First-principles data

HSE06@PBE run on Mg2SnGeN4 (Pc), +2% biaxial strain in the (001) plane finished: theoretical smallest direct gap = 2.862 eV